First-principles data

With r²SCAN+U, we obtain for GeNiO5Ti (P-1) a largest atomic moment of 1.69 μB, a magnetisation of 0.00 T and a lead of parallel spins over the best other order of -2.2 meV per magnetic atom.
With r2SCAN, we obtain for Ca2TaTe4 (P-1) a computed band gap of 0.00 eV.
With r2SCAN, we obtain for AuGaO5Si (Pmma) a density of 5.91 g/cm³, an energy above competing phases of 157 meV/atom and a cohesive energy of 4.82 eV/atom.
With r²SCAN+U, we obtain for BaNi2SiO6 (Cm) a formation energy of -2.09 eV per atom.